At the r²SCAN level, a silicon dangling bond with three oxygen back bonds near the interface between SiO2 and the polar surfaces of 4H-SiC (4.6 Å into the amorphous SiO2 from interface 1, the Si face, (0001), of 4H-SiC against SiO2, total charge 0, reaction: Si• + H2S → Si-SH + H) (remark: one path at one site in one model; only H's modes are counted; not checked against measurements) shows a vibrational zero-point term in the forward activation barrier for ¹H of -0.181 eV, a ZPE(TS) − ZPE(initial state), D isotope of -0.128 eV, a zero-point vibrational energy correction to the reverse activation barrier, ordinary hydrogen (¹H) of -0.001 eV, a change in reverse barrier height due to zero-point energy, D case of -0.001 eV, a ZPE correction to the reaction energy (H) of -0.180 eV and a ZPE correction to the reaction energy (D) of -0.127 eV. According to r²SCAN, a near-interface Si dangling bond with two Si neighbours and one O neighbour in Al:HfO2/SiO2/Si(001) (0.4 Å into the Si from interface 4, the lower (001) face of Si against SiO2, total charge 0, reaction: Si• + H2 → Si-H + H) (remark: one path at one site in one model; the released atom ends up bonded, not free; an end point may not be fully relaxed; more than one step, with one saddle converged; the path dips below its start; the reactants have a lower arrangement; only H's modes are counted; the same calculation in HSE06 missed its lab check) has a vibrational zero-point term in the forward activation barrier for ¹H of -0.142 eV, a ZPE(TS) − ZPE(initial state), D isotope of -0.100 eV, a zero-point vibrational energy correction to the reverse activation barrier, ordinary hydrogen (¹H) of -0.197 eV, a change in reverse barrier height due to zero-point energy, D case of -0.139 eV, a ZPE correction to the reaction energy (H) of 0.055 eV and a ZPE correction to the reaction energy (D) of 0.039 eV. According to r²SCAN, a regular Ga-O bond near the interface of amorphous SiO2 on β-Ga2O3(-201) (0.0 Å into the β-Ga2O3 from interface 1, total charge 0, reaction: Ga-O + H2O → Ga-OH + H-O) (remark: one path at one site in one model; the bonds that change differ from those named; only H's modes are counted, with one too many at the saddle; not checked against measurements) has a vibrational zero-point term in the forward activation barrier for ¹H of -0.015 eV, a ZPE(TS) − ZPE(initial state), D isotope of -0.011 eV, a zero-point vibrational energy correction to the reverse activation barrier, ordinary hydrogen (¹H) of -0.001 eV, a change in reverse barrier height due to zero-point energy, D case of -0.001 eV, a ZPE correction to the reaction energy (H) of -0.014 eV and a ZPE correction to the reaction energy (D) of -0.010 eV. At the r²SCAN level, oxygen vacancy near the a-HfO2/a-SiO2 interface (2.9 Å into the amorphous HfO2 from interface 2, total charge +1, reaction: H in the O vacancy → the vacancy + H on a nearby anion) (remark: one path at one site in one model; the products have a lower arrangement; only H's modes are counted, with one too many at the saddle; not checked against measurements) shows a vibrational zero-point term in the forward activation barrier for ¹H of 0.021 eV, a ZPE(TS) − ZPE(initial state), D isotope of 0.015 eV, a zero-point vibrational energy correction to the reverse activation barrier, ordinary hydrogen (¹H) of -0.089 eV, a change in reverse barrier height due to zero-point energy, D case of -0.063 eV, a ZPE correction to the reaction energy (H) of 0.110 eV and a ZPE correction to the reaction energy (D) of 0.078 eV. At the r²SCAN+rVV10 level, an O vacancy near the a-HfO2/monolayer-WS2 interface (3.2 Å into the amorphous HfO2 from interface 1, total charge 0, reaction: among the atoms of the O vacancy + H2, a step that breaks Hf-H and forms Hf-H) (remark: one path at one site in one model; a more direct path may be much lower; the start was held apart, and is no minimum; a doubtful saddle; no saddle lies above both ends; only H's modes are counted; not checked against measurements) shows a vibrational zero-point term in the forward activation barrier for ¹H of 0.000 eV, a ZPE(TS) − ZPE(initial state), D isotope of 0.000 eV, a zero-point vibrational energy correction to the reverse activation barrier, ordinary hydrogen (¹H) of -0.063 eV, a change in reverse barrier height due to zero-point energy, D case of -0.045 eV, a ZPE correction to the reaction energy (H) of 0.063 eV and a ZPE correction to the reaction energy (D) of 0.045 eV. At the r²SCAN level, an O vacancy near the SiO2/Si0.75Ge0.25(110) interface, with Si0.75Ge0.25 strained to Si (0.1 Å into the Si0.75Ge0.25 from interface 1, total charge 0, reaction: Si-Si + H2 → Si-H + H-Si) (remark: one path at one site in one model; only H's modes are counted; not checked against measurements) shows a vibrational zero-point term in the forward activation barrier for ¹H of 0.030 eV, a ZPE(TS) − ZPE(initial state), D isotope of 0.022 eV, a zero-point vibrational energy correction to the reverse activation barrier, ordinary hydrogen (¹H) of -0.069 eV, a change in reverse barrier height due to zero-point energy, D case of -0.049 eV, a ZPE correction to the reaction energy (H) of 0.099 eV and a ZPE correction to the reaction energy (D) of 0.070 eV.